Computed values

With HSE06-D3//r2SCAN+rVV10, we obtain for dicobalt hexacarbonyl tert-butylacetylene adsorbed on fluorinated bixbyite Y2O3(111), with 3.1 bridging F per nm² (molecular adsorption, coverage 0.52 nm⁻²) (remark: not checked against measurements; a bond of the surface opens) an adsorption energy (negative if bound) of -1.77 eV. Calculations on ZnH(C₂H₅) + H₂ → ZnH₂ + C₂H₆ (gas-phase protonolysis) with PBE0-D3(BJ)//ωB97X-D3(BJ) yield a reaction enthalpy ΔH_r (298 K) of -40.2 kJ mol⁻¹. Calculations on 16-formula-unit rock-salt MgO supercell with 4 B_Mg and 2 V_Mg (lowest-energy ordering found, stress-free Cm structure, pseudocubic setting with a ≤ b ≤ c, clamped single-domain response at 0 K) with LDA (remark: the same calculation in r2SCAN+rVV10 missed its lab check; the rock-salt cell is partly reconstructed; r2SCAN+rVV10 misses the rise in permittivity seen in real (Be,Mg)O films) yield a minimum principal static relative permittivity of 7.06, a middle principal value of the diagonalised static permittivity tensor of 7.56 and an ε_static (largest eigenvalue) of 7.68. Calculations on the reaction Ru(Me-amd)2(CO)2(g) → Ru(s) + 2 CH3NC(CH3)NCH2(g) + 2 CO(g) + H2(g) (Me-amd: N,N'-dimethylacetamidinate) with optB88-vdW//rev-vdW-DF2 (remark: this method missed its lab check, putting depositions too far uphill) yield a Gibbs reaction energy at 400 °C, all gases at 1 bar each of 0.21 eV. Calculations on atomic oxygen adsorbed on the (110) surface of nickel monoaluminide in #221 (unreconstructed vicinal (5 4 1̄) surface, steps along [11̄1], terrace width 10.5 Å, one O atom per 9.9 Å of step length) with PBEsol (remark: the same calculation in r2SCAN+rVV10 missed its lab check) yield an energetic preference for the best step site over the best terrace site (positive for accumulation at steps) of 0.29 eV, a change in step line energy upon O segregation from the terrace to the step edge of -30 meV/Å, a dilute-limit Boltzmann estimate of log10(best step site occupancy/best terrace site occupancy) at 25 °C of 5.0, a dilute-limit Boltzmann estimate of log10(best step site occupancy/best terrace site occupancy) at 200 °C of 3.1 and a dilute-limit Boltzmann estimate of log10(best step site occupancy/best terrace site occupancy) at 400 °C of 2.2. With r2SCAN+rVV10, we obtain for the reaction PH2* + H* → PH* + H2(g) (elimination from an adsorbed fragment; the group's H leaves with the other site's H) at two bonded surface atoms (Ge-PH2 and Ge-H) on otherwise H-passivated Ge(110) surface (slab model with a 1.36 nm² lateral cell) (remark: not checked against measurements) an energy barrier of 2.02 eV and an overall barrier height, largest energy difference between any state and a later, higher one, counting desorption of 2.02 eV. Calculations on a Zn atom (bonded to 4 O at 1.94 to 2.15 Å) in amorphous In-Ga-Zn oxide (In:Ga:Zn = 5:1:6) (defect-free, quenched sample 5) with HSE06 on r2SCAN geometries (remark: such values missed their lab check; a learned potential made the glass) yield a ⁶⁷Zn NMR quadrupolar coupling parameter C_Q of 21.8 MHz. Calculations on an In atom (bonded to 5 O and 1 H; to 6 O without the defect; 2.06 Å from the defect) at an O vacancy holding one H (charge +1; as H on metal; the missing O was bonded to 2 In and 1 Ga; nearest metals Ga at 1.9 Å, In at 2.1 Å, In at 2.2 Å, In at 3.4 Å and In at 3.6 Å) in amorphous In-Ga oxide (In:Ga = 2:1) with LAK on r2SCAN geometries (remark: such values missed their lab check, which had only other elements; a learned potential made the glass) yield a ¹¹⁵In NMR quadrupolar coupling parameter C_Q of -210 MHz. Calculations on the point defect Au_Al in α-alumina in #167 (total spin moment of 2 μB in the 0 charge state and 1 μB in the -1 charge state) with HSE06 (remark: such values missed their lab check) yield a free-to-bound emission linewidth at 0 K (hole capture in charge state -1) of 0.62 eV. Calculations on the reaction TiCpCl3* → TiCl3* + (Cp)* on Si-terminated C54-TiSi2(111) precovered with 7.3 CH3 per nm² (slab area 1.36 × 10⁻¹⁴ cm² per cell) with harmonic transition-state theory on rev-vdW-DF2 (remark: this method missed its lab check on clean surfaces' barriers; the surface itself rearranges; counts from the reactant's rearranged layer; the top may be too high, as its layer is in a higher form than the reactant's; may include a further rebuilding of the surface; only an estimate, as no saddle converged; may be too fast, as any rise to the separated fragments isn't counted) yield a log10(s_r) at 300 °C, with s_r the reactive sticking coefficient without blocking by the layer of -23.4. Calculations on the point defect Cd_Mg in MgZnSe₂ in #115 (ordered alloy) with HSE06 yield a stable dopant charge state q (the only one) of 0.00 e. With r²SCAN, we obtain for interstitial Li at the In core of the 60° perfect dislocation in indium phosphide in #216 (Burgers vector 1/2⟨110⟩, line along ⟨110⟩, glide plane (111), core structure: glide set, with a 5/7 ring and a single period, one defect per 16.7 Å of line) a Li nearest-neighbour distance at the dislocation core (q = +1) of 2.50 angstrom, a q_Löwdin(Li) at the dislocation core, defect charge q = +1 of 0.75 e, a separation between the most favourable binding site and the centre of the dislocation core in charge state +1 of 6.7 angstrom and an excess Voronoi volume of its most stable site in the clean dislocation core, for charge state +1 of -3.8 %. With ωB97X-D3(BJ), we obtain for SiH₂I₂ + H₂O₂ → SiHI₂OOH + H₂ (gas-phase protonolysis) a d(Si–O) of the new bond in the first product of 1.67 angstrom, a Si-O Mayer BO (bond formed, product 1) of 1.23, a Hirshfeld partial charge on the Si atom of the first product of 0.30 e, a H–H bond distance (new bond, second product) of 0.76 angstrom and a Mayer bond order of the newly formed hydrogen–hydrogen bond in the second product of 1.00. With transition-state theory with Eckart tunneling on r2SCAN-D4//ωB97X-D3(BJ), we obtain for the gas-phase addition Ta((CH3)3CN)(N(CH3)2)3 + BCl3 → Ta(BCl2NC(CH3)3)(N(CH3)2)3Cl (remark: not checked against measurements; a lower saddle may exist; overstated, as the saddle lies below the reactants; may be far slower at low pressure) a log10 of the high-pressure-limit rate constant (cm³ molecule⁻¹ s⁻¹) at 100 °C of -15.2, a log10 of the high-pressure-limit rate constant (cm³ molecule⁻¹ s⁻¹) at 200 °C of -15.3, a log10 of the high-pressure-limit rate constant (cm³ molecule⁻¹ s⁻¹) at 300 °C of -15.3 and a log10 of the high-pressure-limit rate constant (cm³ molecule⁻¹ s⁻¹) at 400 °C of -15.3. Calculations on the Hᵢ-Al_Si associate in hafnon (hafnium silicate) (charge +1, spin 1/2, about C1 symmetry, nucleus: H with 1 O at 0.98 Å and 1 Hf at 2.51 Å, part of the defect, 2.52 Å from the atom with the most spin) with HSE06 yield a ¹H principal hyperfine coupling constant (smallest in magnitude) of -1.79 MHz, a ¹H A-tensor principal component of second-largest magnitude of -4.84 MHz and a strongest principal component of the ¹H hyperfine interaction of 8.04 MHz. With r2SCAN on HSE06 geometries, we obtain for the Mg_Hf-F_O associate in HZO in #7 (polar orthorhombic phase, Hf and Zr in alternate (001) planes, charge 0, spin 1/2, on the O site with 1 Hf and 2 Zr at a mean 2.11 Å, about C1 symmetry, nucleus: Mg with 6 O at 2.09 to 2.34 Å and 1 F at 2.28 Å, part of the defect, 2.1 Å from the atom with the most spin) (remark: this charge is never the stable one) a C_Q(²⁵Mg) of 8.94 MHz and a local spin population from Voronoi analysis of -0.005 electrons. With r²SCAN, we obtain for the point defect Cd_Zr in monoclinic zirconia in #14 (total spin moment of 0 μB in the 0 charge state and 1 μB in the -1 charge state) (remark: one charge is never the lowest (negative U); one vibration describes it poorly; such values missed their lab check) an effective vibrational energy ħΩ of the charge 0 state along the 0/-1 configuration coordinate of 77 meV and an effective vibrational energy ħΩ of the charge -1 state along the 0/-1 configuration coordinate of 25 meV. With r²SCAN, we obtain for the Hᵢ-Se_S associate in 2H-molybdenum disulfide (2H polytype, at the measured lattice, charge +1, C3v symmetry, atom: the defect's H, with 1 S as neighbours) a single-atom spring constant k_max along the stiffest direction with all other atoms clamped of 21.7 eV/Å², a second-largest eigenvalue of the single-atom Hessian (all other atoms frozen) of 0.90 eV/Å², a self-force constant along the softest principal axis with the rest of the lattice frozen of 0.86 eV/Å² and an E_ZP(H) − E_ZP(D) in the harmonic approximation of 60 meV. With HSE06 on r2SCAN+rVV10 geometries, we obtain for (Mg, W):Hf₀.₅Zr₀.₅O₂, antipolar orthorhombic Pbca, Mg/(all cations) = 3.12%, W/(all cations) = 3.12% (fully relaxed, single Hf₁₅Zr₁₅MgWO₆₄ SQS) (remark: not checked against measurements) a top of the occupied states relative to that of the polar Pca2_1 phase, anion-aligned of -0.13 eV and a CBM position referenced to the CBM of the polar Pca21 phase, using anion alignment of -0.06 eV. Calculations on the reaction MoCp2Cl2* → MoCp2Cl* + Cl* on Mo(110) precovered with 11.4 H per nm² (slab area 1.75 × 10⁻¹⁴ cm² per cell) with optB88-vdW//rev-vdW-DF2 (remark: the same calculation in rev-vdW-DF2 missed its lab check on clean surfaces' barriers; an adsorbed state may be short-lived) yield an intrinsic activation energy of the surface step, from the adsorbed reactant of 0.02 eV. With r²SCAN, we obtain for an O atom (bonded to 2 Ga at 1.77 to 1.80 Å) in amorphous Ga-Zn oxide (Ga:Zn = 5:1) (defect-free, quenched sample 7) (remark: such values missed their lab check; a learned potential made the glass) a ¹⁷O quadrupole coupling C_Q (eQV_zz/h) of -4.80 MHz and an EFG asymmetry parameter η of 0.75. With RPBE//r2SCAN+rVV10, we obtain for the reaction O(surface) + 2 HF(g) → 2 F(surface) + H2O(g) on rearranged form of fluorinated β-Ga2O3(010), with terminal F and bridging F, after replacing 2.2 O per nm² by 2 F each (1.37 nm² cell) (remark: not checked against measurements; a rebuilt layer, which a real surface needn't reach) an integral reaction energy at this coverage, averaged from zero coverage of -0.91 eV. Calculations on an O atom (bonded to 1 In, 1 Ga and 1 Zn; 3.92 Å from the defect) at an O vacancy (charge 0; the missing O was bonded to 1 In, 1 Ga and 1 Zn; nearest metals In at 2.3 Å, Zn at 2.3 Å, Ga at 2.6 Å, Ga at 2.6 Å and Zn at 3.2 Å) in a-InGaZnO (In:Ga:Zn = 1:4:1) with r²SCAN (remark: not checked against measurements; a learned potential made the glass; it may ionize in a larger cell; includes a lasting rearrangement of the glass; with the core hole its sign may differ) yield an initial-state contribution to the O 1s binding energy shift from the average over O atoms in the defect-free film of -0.47 eV and a defect-induced initial-state shift in the O 1s binding energy of the same atom of -0.46 eV. Calculations on a surface Zn atom (bonded to 2 O and 2 F, and to F of the adsorbate; 2.7 Å below the adsorbate-free surface's top heavy atom) beside reacted ClF3 (split into ClF2 (on O and Zn) and F (on Zn)) on fluorinated wurtzite ZnO(10-10), with 11.9 F per nm² (coverage 0.75 per nm²) with r2SCAN on r2SCAN+rVV10 geometries (remark: the surface is metastable, as it has a lower form; other products may be lower) yield a ground-state partial charge on Zn from Bader analysis of 1.42 e and a Bader charge on Zn in the core-hole state, including the charge of the hole of 2.02 e. Calculations on one N2 molecule in non-crystalline Zr₂Al₂O₇ with r2SCAN+rVV10 (remark: not checked against measurements; a learned potential made the glass; for the intact gas, which may also react with the glass; in some cells the gas is partly an ion, which semilocal DFT favours, or one of the path's saddles is unconfirmed, so the barrier may be too low, or a lower path may be missing, or the barrier is only a lower bound for its path) yield a median of E_TS − E_gas for permeation over 5 cells (TS: highest point of the easiest path through the glass, gas: free-gas reference state) of 4.97 eV, a ZPE-corrected permeation barrier (highest point on the lowest-barrier path through the glass, relative to the free gas, median of 5 cells) of 5.05 eV, a median E_a for diffusion (highest transition state on the easiest route through the glass vs. the most stable site, n = 5 cells) of 3.76 eV and a migration energy E_m including zero-point energy (highest point of the easiest path across the glass, relative to the most stable site, 5-cell median) of 3.77 eV. With DD-RSH-CAM, we obtain for the point defect B_Zr in zircon (ZrSiO₄) (remark: a charge may not be stable; this method missed its lab check) a (+1/+2) charge transition level above the VBM of 2.13 eV, a (+1/+2) charge transition level below the CBM of 5.87 eV, a (0/+1) charge transition level above the VBM of 2.20 eV, a (0/+1) charge transition level below the CBM of 5.80 eV, a (-1/0) charge transition level above the VBM of 2.43 eV and a (-1/0) charge transition level below the CBM of 5.56 eV. With HSE06-D3(BJ)//r2SCAN+rVV10 with a ωB97M-V cluster correction, we obtain for the reaction O-SiH2(NEt2)* + N2H4 → O-SiH2(NHNH2)* + HNEt2 (co-reactant's ligand exchange; following O-H* + SiH2(NEt2)2 → O-SiH2(NEt2)* + HNEt2; the grafted Si is bonded to one O of the surface) on α-cristobalite SiO₂(101) at a hydroxyl coverage of 4.9 nm⁻² (one OH per silanol Si) (simulation box cross-sectional area: 1.63 nm2) (remark: r2SCAN+rVV10 missed its lab check on barriers; a higher saddle may lie on the way) an energy barrier relative to the adsorbed reactants of 0.90 eV, a transition-state energy relative to the separated reactants of 0.03 eV and a largest energy rise from any state to any later state along the reaction coordinate, including product desorption of 1.00 eV. With PBEsol with a finer k-mesh on r2SCAN+rVV10 geometries, we obtain for a shorted capacitor of wurtzite Zn0.67Mg0.33O (0001) between Rh-ended RhAl(001) electrodes (8 cation planes thick, ordered alloy with zigzag chains of the rarer cation, CsCl-type RhAl strained to fit the film, abrupt single-domain model) (remark: the same calculation in r2SCAN+rVV10 missed its lab check; the electrode is strained by up to 5.8%; a band edge may be pinned at the Fermi level; includes any change in the interface's bonding) a ferroelectric modulation of the electron barrier height (polarisation away from minus towards the electrode) of -0.28 eV. Calculations on the point defect Nb_Pb in tetragonal lead titanate in #99 with DD-RSH-CAM (remark: a further charge may be stable) yield a most positive thermodynamically stable charge state of 3 e and a minimum stable charge state of 0.00 e. With PBE0-D3(BJ)//ωB97X-D3(BJ), we obtain for the product complex of the gas-phase protolysis Pt(CH3)3Cp + CH3C(O)OH → Pt(CH3C(O)O)(CH3)2Cp + CH4 (singlet) (remark: not checked against measurements) an enthalpy relative to the separated reactants at 298 K of -19.8 kJ mol⁻¹. With r2SCAN+rVV10, we obtain for a substrate-free (0001) slab of 6 cation planes cut from hexagonal La₂O₃ (space group P-3m1) ((hkl) relative to a 3.9 Å × 3.9 Å × 6.1 Å cell, 2 × 2 in-plane supercell, adsorbate-free, 1 Sc on La sites per 53 Å² cell, dopants in the slab's central layers) (remark: not checked against measurements) a dopant-induced mean bond-vector change of cation layer 1 (counted from each surface and averaged over both faces) of 0.04 angstrom, a dopant-induced mean bond-vector change of cation layer 2 (counted from each surface and averaged over both faces) of 0.06 angstrom and a dopant-induced mean bond-vector change of cation layer 3 (counted from each surface and averaged over both faces) of 0.18 angstrom. Calculations on a 5-atom Fe cluster on Ir(111) (lowest form found, unreacted with the surface) with r2SCAN+rVV10 (remark: this method missed its lab check) yield a cluster binding energy per atom vs. separated adatoms on the surface (positive = bound) of 0.13 eV, a reaction energy for cluster(N) → cluster(N−1) + isolated adatom, all adsorbed of 0.22 eV, an E/atom above the bulk metal of 0.24 eV, a mean adsorption energy per atom relative to free atoms (positive = exothermic) of 4.64 eV and an energy required to break up into separate 3- and 2-atom clusters on the surface of 0.43 eV.